{"compound": "indium gallium zinc oxide", "space_group": "#10", "system": "nitrogen–tungsten defect pair (N_O–W_In), Ga and Zn ordered in rows, charge +1, spin 1/2, on the In site with 6 O at a mean 2.19 Å and the O site with 1 Ga and 3 In at a mean 2.15 Å, about Cs symmetry, nucleus: N with 1 W at 1.80 Å, 1 Ga at 2.04 Å and 2 In at 2.37 Å, part of the defect, 1.8 Å from the atom with the most spin", "method": "DFT-HSE06", "remark": "sensitive to the k-mesh", "isotropic hyperfine parameter A_iso of ¹⁴N [MHz]": -3.43, "dipolar hyperfine coupling T of ¹⁴N (A∥ = A_iso + 2T) [MHz]": 1.43, "¹⁴N quadrupole coupling constant e²qQ/h [MHz]": -1.98, "quadrupolar asymmetry parameter η_Q": 0.22, "integrated spin magnetization in the atom's Voronoi volume [electrons]": -0.036, "net s-electron spin within the atom's projector augmented-wave sphere [electrons]": -0.002}
{"compound": "wurtzite aluminium nitride", "system": "sulfur–vacancy defect pair (S_N–V_N), charge -1, spin 1/2, about C1 symmetry, nucleus: N with 4 Al at 1.86 to 1.97 Å, 1.97 Å from the atom with the most spin", "method": "r²SCAN on HSE06 geometries", "remark": "in a test radical the isotropic part was over 25% off the all-electron value", "isotropic hyperfine parameter A_iso of ¹⁴N [MHz]": 32.6, "dipolar hyperfine coupling T of ¹⁴N (A∥ = A_iso + 2T) [MHz]": 2.53}